DFT results

When the (130) AlPd3La3 surface (Cmcm) is calculated with DFT-r2SCAN, the surface energy per unit area is 0.97 J/m².
We ran r2SCAN+U+rVV10 on the (010) surface of Si2Te (Cmcm) and found that its surface energy per unit area is 0.17 J/m².
When the (010) TaY3N4 surface (Cmmm) is calculated with DFT-r2SCAN, the surface energy per unit area is 1.29 J/m².
When the (0001) BiErTe3 surface (R3m) is calculated with r2SCAN+rVV10, the surface energy per unit area is 0.18 J/m².
When the (10-13) MoTiN2 surface (P6_3/mmc) is calculated with DFT-r2SCAN, the surface energy per unit area is 1.17 J/m².
When the (11-22) surface of Zr5ZnSn3 (P63/mcm) is calculated with DFT-r2SCAN, the surface energy per unit area is 1.61 J/m².
We ran r2SCAN+rVV10 on the (210) CsCl-type RhHf surface and found that its surface energy per unit area is 2.22 J/m².
We ran DFT-r2SCAN on the (1-10) Nb8Ti8ScSb7O48 surface (P1) and found that its surface energy per unit area is 0.83 J/m².
When the (100) ZrCu2Te3 surface (C2/m) is calculated with r2SCAN+rVV10, the surface energy per unit area is 0.41 J/m².
When the (110) ReNb surface (Cmmm) is calculated with DFT-PBEsol, the surface energy per unit area is 3.25 J/m².
When the (10-10) surface of Sc2RuAl3 (P63/mmc) is calculated with DFT-r2SCAN, the surface energy per unit area is 1.49 J/m².
When the (112) Tl3Ho5 surface (I4/mcm) is calculated with DFT-r2SCAN, the surface energy per unit area is 1.05 J/m².